* aminated monoclinic HfO2(001), with 3.8 bridging NH2 and 3.8 bridging OH per nm², reaction C4H9S* + H* → BuSH at a full inhibitor layer of butanethiol (bound by BuSH + NH2* → C4H9S* + NH3; 3.8 per nm²), 1.06 nm² cell: transition-state theory on optB88-vdW//r2SCAN+rVV10 (remark: r2SCAN+rVV10 missed its lab check on layers' densities and losses; the slab has a lower form) activation energy from the local Arrhenius slope for gaseous product desorption at 250 °C 1.23 eV, log10[k_des(product) (s⁻¹)] at 250 °C 6.1